{"formula": "Pb3SO6", "sg": "P21/m", "case": "sheet, 1 layer", "xc": "rev-vdW-DF2", "ionization potential [eV]": 6.2}